Calculations on Br(Sb) in InSb-I (with the pure elements as reservoirs) with rev-vdW-DF2 with HSE06 band edges (remark: an unsure finite-size correction; not checked against measurements) yield a formation energy with Fermi level in mid gap of -0.27 eV and a most stable charge with Fermi level in mid gap of 2 e. Calculations on rutile TiO2 codoped with 2 Zn_Ti and 4 Sb_Ti per 12 f.u. (lowest arrangement found, stress-free, space group Cmmm, the ideal rutile cell's axes a ≤ b, single domain at 0 K and fixed strain) with PBEsol (remark: the same calculation in r2SCAN+rVV10 missed its lab check; undoped rutile TiO2 comes out much too soft) yield a mean static permittivity of 31.2, a static permittivity along a of 24.8, a static permittivity along b of 24.8 and a static permittivity along c of 44.0. Calculations on the etch step (*O)2SiF2 + H2O(g) → (*O)SiF2(OH) + *OH (H2O breaking the Si-O back bond; once the site has reacted with 1 HF) on amorphous SiO2 with 4.1 × 10¹⁴ F atoms/cm² (at the Si that starts bonded to F at 1.56, F at 1.57, O at 1.60 and O at 1.60 Å, whose 1.60 Å bond breaks, 1.45 nm² cell) with rev-vdW-DF2//r2SCAN+rVV10 (remark: r2SCAN+rVV10 missed its lab check on barriers; one patch of a glass that a learned potential made; one site of one small amorphous model; the surface is metastable, as it has a lower form) yield an activation barrier (from the adsorbed state) of 1.05 eV, a transition-state energy (relative to the separated reactants) of 0.65 eV and a reverse barrier of 1.04 eV. With rev-vdW-DF2//r2SCAN+rVV10, we obtain for the ligand transfer F* + Zn(C2H5)2 → C2H5* + ZnF(C2H5), which hands C2H5 to a top Al atom (originally bonded to 3 O and 3 F) on fluorinated α-Al2O3(0001) with 15.3 F/nm² (1.37 nm² cell) (remark: not checked against measurements) an adsorption energy before reaction (negative if bound) of -0.34 eV, a reaction energy (from the separated reactants to the separated products) of 1.86 eV, a reaction energy (from the separated reactants to the adsorbed products, before desorption) of 0.99 eV and a desorption energy of the gaseous product of 0.87 eV. With r2SCAN, we obtain for an O atom (bonded to 2 In and 2 Ga; to 1 In and 2 Ga without the defect; 3.08 Å from the defect) at interstitial H (charge -1; as a hydroxyl; nearest metals In at 2.6 Å, In at 2.7 Å, In at 2.7 Å, In at 2.8 Å and In at 2.9 Å) in amorphous In-Ga-Zn oxide (In:Ga:Zn = 2:3:1) (remark: such values missed their lab check; a learned potential made the glass; it may ionize in a larger cell; metals trap two of the electrons, and in HSE06 such forms are almost never as stable as charge +1; includes a lasting rearrangement of the glass) a quadrupole coupling C_Q of ¹⁷O of 3.27 MHz and a field-gradient asymmetry η of 0.71. With DD-r2SCAN, we obtain for N(O) in ZrHfO4 (Pc) (on the O site with 2 Hf + 2 Zr neighbours at a mean 2.19 Å, and after taking an electron on the O site with 2 Hf + 2 Zr neighbours at a mean 2.19 Å, net spin 0 μB at charge +5 and 1 μB at charge +4, in a metastable form at charge +4) (remark: it has rearranged away from the named sites; one charge is never the lowest (negative U); an unsure charge correction; a lower structure may be missing; the host also self-traps holes; such values missed their lab check) a vertical emission energy if radiative (hole capture at charge +4) of 2.82 eV and a vertical photoionization energy (hole release from charge +5) of 5.51 eV. With r2SCAN-D4/SMD//B3LYP-D4, we obtain for Zn-S bond oxidation in an aqueous medium with H2O2 as the oxidizing agent (ZnS represented by a Zn(OH)(H2O)2-SH cluster) (3 further explicit waters, etchant at 1 mol/L, an alternative to the lowest path found, multistep oxidation) (remark: this method missed its lab check; the metal has fewer neighbors than in many solids, so may react far more easily than its film; the metal may hold too few waters; ωB97M-V's barriers on metals are below measured ones) a Gibbs energy barrier at 25 °C (largest rise from the reactants or any minimum reached first) of 67.1 kJ/mol. Calculations on diamond (Fd-3m) with As on 0.781% of the C sites (1.4×10²¹ cm⁻³) (periodic array of neutral dopants, at the undoped r2SCAN lattice, no spin-orbit coupling) with LAK on r2SCAN geometries (remark: the same calculation in HSE06 missed its lab check) yield a Fermi level above the valence band edge of 4.882 eV, an optical effective mass of the electrons of 0.415 m_e and a unscreened plasma energy of 2.15 eV.